Computed values

Co (P63/mmc), randomly placed Si atoms on Co sites, 3.1 per 100 lattice sites, begun with parallel moments by GGA-PBEsol → root-mean-square displacement of the atoms from their lattice sites 0.01 Å, largest principal strain against the perfect crystal at equal volume (in any cell, uncertain by up to 2 points) 0.2 %
polar orthorhombic (Pca21) HfO2 with Al on 6.25% of the cation sites and Nb on 6.25% of the cation sites, stress-free, one quasi-random Hf28Al2Nb2O64 cell, uniform polarization reversal with oxygen crossing the cation planes, through Pbcm by r2SCAN+rVV10 (remark: this method missed its lab check; real films switch at far lower fields) → intrinsic coercive field from the path's steepest slope (forward) 16.0 MV/cm, intrinsic coercive field from the path's steepest slope (backward) 16.1 MV/cm
a-InGaO (In:Ga = 1:5), O atom (bonded to 3 Ga; 2.59 Å from the defect) at an O vacancy (charge 0; the missing O was bonded to 3 Ga; nearest metals Ga at 1.5 Å, Ga at 1.6 Å, Ga at 2.3 Å, In at 3.1 Å and Ga at 3.4 Å) by LAK on r2SCAN geometries (remark: such values missed their lab check; a learned potential made the glass) → quadrupole coupling C_Q of ¹⁷O 6.27 MHz
antipolar orthorhombic HfO2 (Pbca) with 3.12% of the cations replaced by Y and 1.56% of the anions by F, stress-free, one quasi-random Hf31YO63F cell by r²SCAN (remark: not checked against measurements) → energy relative to the polar Pca21 phase -14.4 meV per formula unit
bare Al(111), Cl atom (in Cl4Mo; bonded to Mo, and to Al of the surface; one of 2 alike) of the adsorbed product of the step MoCl5 → MoCl4* + Cl*, coverage 0.91 per nm² by r2SCAN ΔSCF on r2SCAN+rVV10 geometries (remark: its lab check passed, but had no case like this; the product may have lower forms) → core-level Cl 2p3/2 binding energy (from the Fermi level, calibrated to one measured line) 198.92 eV
isolated neutral F–Cr diatomic system, lowest electronic state found, head-on collision, by centre-of-mass energy by scalar-relativistic MP2 (remark: not checked against measurements; less sure, as one determinant describes the pair poorly) → distance of closest approach (at 3000 eV) 0.2395 Å
rebonded SB steps on clean Si(001)-(2×1), reaction PH3(g) → PH2* + H* (dissociative adsorption) at the two atoms of the upper terrace's last dimer (bare Si and bare Si), 4.73 nm² cell by r2SCAN+rVV10 (remark: a bare dimer is flat rather than buckled in some state; a structure isn't fully relaxed; other bonds change too; the steps were kept buckled, though a level form with spins is lower in some methods) → zero-point correction to the reaction energy (from the separated reactants to the product) 0.06 eV
the gas-phase protolysis Ni(CH2CHCH2)Cp + HI → NiCpI + CH3CHCH2 by PW6B95-D3(BJ)//ωB97X-D3(BJ) (remark: the same calculation in ωB97M-V missed its lab check on activation energies) → activation enthalpy at 298 K (from separated reactants, singlet path) 46.3 kJ/mol
ZnInGaO4 (IGZO) (R3m), Ag at an interstitial site (Ag_i) by r2SCAN with HSE06 band edges (remark: a lower state may be missing) → highest stable charge 3 e, lowest stable charge 0.00 e
gas-phase dissociative electron attachment e⁻ + Ti(C5Me5)(OMe)3 → Ti(OMe)3 + C5Me5⁻ by ωB97M-V//ωB97X-D3(BJ) (remark: not checked against measurements) → thermochemical threshold energy at 0 K 1.59 eV
bixbyite diindium trioxide, vacant O site (Va_O), charge +1, spin 1/2, about C1 symmetry, nucleus: In with 5 O at 2.11 to 2.16 Å, 4.06 Å from the atom with the most spin by HSE (remark: probably depends on the cell's size) → quadrupole coupling eQVzz/h of ¹¹⁵In 225 MHz, field-gradient asymmetry η 0.28, net spin on the atom (in its Voronoi cell) 0.094 electrons, net s spin on the atom (in its PAW sphere) 0.024 electrons, net p spin on the atom (in its PAW sphere) 0.010 electrons, net d spin on the atom (in its PAW sphere) 0.004 electrons
SiCl4(ads) → SiCl3(ads) + Cl(ads) on Si-terminated IrSi(011) (axes b < a < c) by rev-vdW-DF2 → Si-Cl distance in the transition state (breaking bond) 2.16 Å, magnitude of the transition state's imaginary frequency (rigid slab) 131 cm-1, net Bader charge on the adsorbate in the transition state -0.24 e, zero-point correction to the forward barrier -0.03 eV